Simulation summary

At the r2SCAN level, a Zn atom (bonded to 4 O; 3.85 Å from the defect) at an O vacancy (charge +2; the missing O was bonded to 4 Zn; nearest metals Zn at 1.8 Å, Zn at 1.9 Å, Zn at 2.0 Å, Zn at 2.1 Å and Zn at 3.0 Å) in amorphous ternary oxide containing indium and zinc in a mole ratio of 1 to 3 (remark: not checked against measurements; a learned potential made the glass; without the cell's charged background, about 0.2 eV higher per unit of positive charge; with the core hole its sign may differ) shows an initial-state Zn 1s binding-energy shift (relative to its element's mean in the defect-free film) of -0.16 eV and an initial-state Zn 1s binding-energy shift (relative to the same atom without the defect) of 0.07 eV.
At the r2SCAN level, a Zn atom (bonded to 4 O; 3.45 Å from the defect) at an O vacancy holding one H (charge +1; as H on metal; the missing O was bonded to 3 In and 2 Zn; nearest metals Zn at 1.9 Å, In at 2.1 Å, In at 2.5 Å, In at 2.7 Å and Zn at 2.7 Å) in amorphous ternary oxide containing indium and zinc in a mole ratio of 1 to 2 (remark: not checked against measurements; a learned potential made the glass; without the cell's charged background, about 0.2 eV higher per unit of positive charge; with the core hole its sign may differ) shows an initial-state Zn 1s binding-energy shift (relative to its element's mean in the defect-free film) of 0.17 eV and an initial-state Zn 1s binding-energy shift (relative to the same atom without the defect) of 0.09 eV.